DFT results

| crystal | method | remark | reaction threshold energy from thermochemistry at 0 K [eV] |
|---|---|---|---|
| reaction SiHFBr(g) + e⁻ → SiHF(g) + Br⁻(g) | r2SCAN-D4//ωB97X-D3(BJ) | not checked against measurements | -0.25 |